Cu(hfac)2 adsorbed on Al/Cu-terminated η2-CuAl(001) (axes b < c < a), hfac: hexafluoroacetylacetonate by RPBE//rev-vdW-DF2 (remark: the same calculation in rev-vdW-DF2 missed its lab check) => adsorption energy, with more negative values meaning stronger binding -2.63 eV, energy of formation from Cu(s), H<sub>2</sub>O(g), CH<sub>4</sub>(g), HF(g) and H<sub>2</sub>(g) 21.02 eV
a single Al adatom on bare monoclinic HfO2(-111) by HSE06+D3(BJ)//r2SCAN+rVV10 (remark: the same calculation in r2SCAN+rVV10 missed its lab check on metal adatoms) => adsorption energy referenced to the isolated gas-phase atom (negative if bound) -2.511 eV
β-Ga2O3 (space group C2/m), C on O's site next to a vacancy of O, on the O site with 3 Ga neighbours at a mean 1.91 Å and the O site with 4 Ga neighbours at a mean 2.01 Å, net spin 1 μB at charge +1 and 0 μB at charge 0, in a metastable form at charge +1 by DD-r2SCAN (remark: one charge is never the lowest (negative U); such values missed their lab check) => photon energy of vertical emission on electron capture at charge +1, if radiative 0.91 eV, vertical photoionization energy for electron emission from charge state 0 3.67 eV
amorphous In-Ga oxide (In:Ga = 1:5), O atom (bonded to 1 In and 2 Ga at 1.85 to 2.08 Å), defect-free, quenched sample 6 by HSE06 on r2SCAN geometries (remark: such values missed their lab check; a learned potential made the glass) => oxygen-17 quadrupolar coupling C_Q 5.68 MHz
hydroxylated (101) face of α-cristobalite SiO<sub>2</sub> with 4.9 OH nm⁻² present as single silanols, those unreacted O-H bonds that were held in place (1 per cell) around the step O-H* + RuCpEt(CO)2 → O-Ru(C5H5)(CO)2* + C2H6, cell covering 1.6 square nanometres by finite-field PBEsol (remark: not checked against measurements; each bond is taken as a local mode) => integrated molar absorption coefficient summed over their IR stretching bands (before the step, field normal to the surface) 2 km/mol
hydroxylated α-Al<sub>2</sub>O<sub>3</sub>(1-102) surface with 4.1 terminal and 4.1 bridging OH groups per nm², S atom (bonded to H and C, and to Al of the surface; accepting an H bond from O, donating an H bond to O) of intact adsorbed EtSH, surface concentration Γ = 0.82 nm⁻² by PBEsol ΔSCF on r2SCAN+rVV10 geometries (remark: not checked against measurements; at best metastable, as a reacted form is lower) => S 2p3/2 binding energy minus that of S attached to H and C in gaseous CH3CH2SH -1.41 eV
isolated Co adatom on Rh(111) under 1.5% biaxial compressive strain by transition-state theory on PBEsol (remark: not checked against measurements) => k<sub>hop</sub> per path along the easiest direction (T = 25 °C) 3.7e+09 s⁻¹, k<sub>hop</sub> per path along the easiest direction (T = 100 °C) 1.4e+10 s⁻¹, k<sub>hop</sub> per path along the easiest direction (T = 250 °C) 6.4e+10 s⁻¹
pristine platinum (111) substrate, surface Pt atom (bonded to 9 Pt, and to N of the adsorbate; 0.1 Å above the adsorbate-free surface's top heavy atom) beside reacted N2O (split into N2 (on Pt) and O (on Pt)), surface concentration Γ = 0.94 nm⁻² by r2SCAN ΔSCF on r2SCAN+rVV10 geometries (remark: other products may be lower) => BE(Pt 4f7/2) relative to the Fermi edge with single-line experimental calibration 71.58 eV, Pt 4f7/2 relative binding energy (substrate line set to zero) 0.51 eV, initial-state contribution to the Pt 4f7/2 core-level shift relative to the substrate peak 0.38 eV, core-hole screening contribution to the Pt 4f7/2 BE shift relative to the substrate signal 0.13 eV